Calculated properties

DFT-LDA predicts that B1 SrO with 4 substitutional Be on the Sr sublattice per 16-formula-unit supercell (single SQS, zero stress, space group P1, pseudocubic axes with a ≤ b ≤ c) (remark: not checked against measurements; includes local shifts around the defects) has a mean polar displacement of Sr along a of 0.027 Å, a mean polar displacement of Sr along b of 0.077 Å, a mean polar displacement of Sr along c of 0.042 Å and an ionic polarization from formal charges of 15.3 μC/cm².